Computed values

LAK + Boltzmann transport run on RhSi(010) (MnP prototype) with randomly placed, subsequently annealed O atoms at an areal density of 7.8 per nm², average of 2 samples, 142 Å² surface supercell (remark: the same calculation in r2SCAN missed its lab check on pure metals) finished: degree of diffuse electron scattering, 1 - p (0 when purely specular) = 0.935, excess resistivity × film thickness per surface, thick-film limit, mean over current directions = 189.65 μΩ cm nm, resistivity increase due to surface scattering times film thickness, per surface, for thick films carrying current along [100] = 330.13 μΩ cm nm, resistivity increase due to surface scattering times film thickness, per surface, for thick films carrying current along [001] = 49.68 μΩ cm nm
r²SCAN + Boltzmann transport run on Al-terminated θ-CuAl2(100) roughened by a half-monolayer strip of its own atoms between two straight steps, cut with its top layer 1.09 Å above the next (Al) layer, steps about 12.0 Å apart, 115 Å² surface cell (remark: this method missed its lab check on pure metals; the bare face reconstructs in this cell) finished: degree of diffuse electron scattering, 1 - p (0 when purely specular) = 0.801, excess resistivity × film thickness per surface, thick-film limit, mean over current directions = 11.68 μΩ cm nm, excess resistivity–thickness product per surface in the thick-film limit, with current along the [001] step edges = 9.41 μΩ cm nm, thick-film resistivity increase times thickness per surface for current along [010], perpendicular to the steps = 13.92 μΩ cm nm